V2Al3 [C2/m] was studied in HSE12, where its DOS within ~0.2 eV of E$_F$ equals 0.198 states/eV per atom. CuSSbSi [R3m, no. 160] was studied in PBEsol, where its cell volume per atom equals 21.2 Å³/atom. In2AlGaSe6 [P1] (at 8 GPa) was studied in r²SCAN, where its static dielectric constant ε$_0$ equals 10.8. Within HSE06, Ga$_2$KLiS$_4$ [I$\bar{4}$, no. 82] is found to have a calculated E$_g$^dir of 3.740 eV. r-boron nitride [R3m, no. 160] (at 4.5 GPa) was studied in r²SCAN+rVV10, where its lowest q = 0 optical phonon frequency ν$_{opt}$ (minus sign if imaginary) equals 740.9 1/cm, its lattice thermal conductivity perpendicular to the c axis at 300 K equals 548.9 W/mK and its lattice thermal conductivity (κ$_{xx}$ + κ$_{yy}$ + κ$_{zz}$)/3 at 300 K with one isotope per element equals 442.4 W/mK. Measurements on BN (hexagonal, P63/mmc) at ambient pressure find a thermal conductivity of 400 W/(m K) (in the basal plane). Within PBE0-1/3, AsCs$_2$In [Amm2, no. 38] is found to have a cell volume per atom of 44.1 Å³/atom. In5SnBi2SbTe [P1] was studied in HSE06 (remark: doubtful: the k-mesh, or the interpolation on it, may be too coarse), where its E$_{mix}$ (ref. In$_5$SnSb$_3$Te and In$_5$SnBi$_3$Te, both P1) equals 1.818 meV atom⁻¹. Within MN15-L, MgCd2Zn3O6 [P3m1] is found to have an electron band mass of 0.14 m_0. AuVZr [P4/nmm, no. 129] (at 2.5 GPa) was studied in PBEsol, where its cell volume per atom equals 17.0 Å³/atom. Within HSE06, AgBa$_2$Br$_6$Na [R3, no. 146] (at 2 GPa) is found to have a calculated band-gap energy of 4.20 eV. Cd2Si2P3Bi [C2] was studied in PBEsol, where its cell volume per atom equals 23.4 Å³/atom. Within PBEsol, 1T-vanadium diselenide is found to have a magnetic moment per atom of 0.20 μB per atom. CdLi$_2$SnTe$_4$ [I$\bar{4}$2m, no. 121] was studied in SOGGA11, where its cell volume per atom equals 33.8 Å³/atom. Within mBEEF, AlRu$_3$Ti$_2$ [P4/mmm, no. 123] is found to have a formation enthalpy of -0.91 eV atom⁻¹. Within SCAN, Ni$_2$PtSi [I4/mcm, no. 140] is found to have a DOS within ~0.4 eV of E$_F$ of 0.525 states/eV per atom. Within r²SCAN, AlHfLiPd [F$\bar{4}$3m, no. 216] is found to have a volumetric mass density of 8.526 g/cm^3, a mean nearest-neighbour distance of 2.722 Å, a lattice parameter a of 6.286 Å and a mean bond length between the Hf site and its 8 nearest neighbours of 2.722 Å.